{"formula": "In2 Lu1 Ni1", "sg": "Cmcm, #63", "xc": "DFT (PBEsol)", "average DOS within approximately ±0.2 eV of the Fermi level [states/eV per atom]": 0.423}
{"formula": "B1 Pd2", "sg": "Pnnm, #58", "case": "-0.8% uniaxial strain parallel to [010]", "xc": "AM05", "average DOS within approximately ±0.2 eV of the Fermi level [states/eV per atom]": 0.279}